crystal; space group; case; functional; remark; result
orthorhombic ZnMgO2; Pmc21; Cu in an interstitial position, alloy with an ordered atomic arrangement; DFT-HSE06; -; "d_NN(Cu–O) at q = +2 1.98 Å; d_NN(Cu–O) at q = +1 1.80 Å"
ferroelectric TaLiO3; -; Cu in an interstitial position; DFT-r2SCAN; the guest may have taken a host atom's site; "d_NN(Cu–O) at q = +3 2.00 Å; d_NN(Cu–O) at q = +2 1.97 Å; d_NN(Cu–O) at q = +1 1.96 Å"
α-quartz GeO2; P3121; Cu at the Ge position; DD-RSH-CAM; -; "d_NN(Cu–O) at q = -2 1.91 Å; copper displacement from the lattice site in the -2 charge state 0.11 Å"
zircon-type HfSiO4; -; Cu in an interstitial position; DFT-r2SCAN; -; "d_NN(Cu–O) at q = +3 1.81 Å; d_NN(Cu–O) at q = +2 1.86 Å; d_NN(Cu–O) at q = -1 2.08 Å"